Simulation summary

Formula; Space group; Case; Method; Remark; Result
Ge₂C₃; C2/m, #12; -; DFT (PBEsol); -; "absorption edge at α = 10 μm⁻¹ 2.182 eV; reflectivity at 589 nm 35.36 %; real refractive index (589 nm) 3.884; extinction coefficient k at 589 nm 0.424; real refractive index (193 nm) 2.622; extinction coefficient k at 193 nm 2.676"
Sn₇Au₂Ca; I4/mmm, #139; -; DFT (PBEsol); -; calculated energy gap 0.00 eV
Hg₃Mg₃Se₄Te₂; P3m1, #156; -; PET-OMAD-S+D3(BJ) (machine-learned potential); -; wavenumber of the lowest-lying optical phonon at the Brillouin zone centre (negative if imaginary) 11.33 cm⁻¹
YLaSiN₂O₂; P3m1, #156; fixed LaYCN₂O₂ cell; DFT-LDA; -; calculated energy gap 0.77 eV
IrCaP; Pmc2₁, #26; -; DFT (PBEsol); -; DOS near EF (about ±0.4 eV) 0.558 states/eV per atom
Ni₃Pd₃GeSi₅; P4mm, #99; -; SevenNet-l3i5 (machine-learned potential); doubtful: it relaxed to a cell whose proportions differ from the given one's by over 8%; mean atomic volume 13.2 Å³/atom
AuHfB₄; P6/mmm, #191; -; HSE06 hybrid DFT; -; calculated energy gap 0.00 eV
Kr (krypton); Im3̄m, #229; at 2 GPa; optB86b-vdW; doubtful; hole effective mass (harmonic mean over directions) 1.320 mₑ
PbI₂ (plumbous iodide); -; two-dimensional (2D) nanosheet; WC; -; conduction-band effective mass 0.25 mₑ
Mg2SSe; I-42d; -; DD-r2SCANH; -; calculated energy gap 4.88 eV
Pt₁₀Pd₄CoFe; C2/m, #12; -; HSE12s; -; calculated energy gap 0.00 eV
Hg₂Cu₉Ge; P4/mmm, #123; -; DFT (PBEsol); -; mean atomic volume 13.1 Å³/atom